| Compound | System | Functional | Remark | Energy of removal at the most favourable site found, using surface ligands where any are needed [eV] |
|---|---|---|---|---|
| Si(111), with one OH on each top Si atom, after replacing 7.8 OH per nm² by F | removal of one surface atom as SiF2(g), 1.15 nm² cell | HSE06//r²SCAN+rVV10 | not checked against measurements; an upper bound | 5.09 |
| initially bare tetragonal SrTiO3(001), SrO-ended, after replacing 0.8 O per nm² by 2 Cl each | removal of one surface atom as SrCl2(g), 1.21 nm² cell | HSE06//r²SCAN+rVV10 | not checked against measurements; an upper bound | 5.18 |
| Ge(110) with 1 ML on-top H (one per top Ge) and 4.4 O/nm² adsorbed | removal of one surface atom as Ge(g), periodic surface cell, 1.36 nm² in area | RPBE//r²SCAN+rVV10 | not checked against measurements; an upper bound | 5.77 |
| pristine GaAs(110) after adsorption of 4.4 HCl/nm² | removal of one surface atom as AsCl3(g), periodic surface cell, 1.35 nm² in area | r²SCAN+rVV10 | not checked against measurements; an upper bound | 6.29 |
| rearranged form of bare C54-TiSi$_2$(001), after adsorbing 23.0 F per nm² | removal of one surface atom as SiF4(g), periodic surface cell, 1.57 nm² in area | rev-vdW-DF2//r²SCAN+rVV10 | not checked against measurements; a rebuilt layer, which a real surface needn't reach; an upper bound; its electronic state is in doubt; r2SCAN+rVV10's magnetism here may be an artefact | 0.65 |
| 4H-polytype SiC(000-1) with a single H on each top C atom, after it has adsorbed 12.2 H per nm² | removal of one surface atom as SiH3(g), periodic surface cell, 0.98 nm² in area | RPBE//r²SCAN+rVV10 | not checked against measurements; a rebuilt layer, which a real surface needn't reach; an upper bound; on the hexagonally stacked one of this polytype's two terraces | 2.74 |